{"formula": "orthorhombic Nd1 S3 Yb1", "sg": "Cmcm", "xc": "DFT (r2SCAN)", "shortest Yb–S distance [angstrom]": 2.62, "shortest Nd–S distance [angstrom]": 2.80}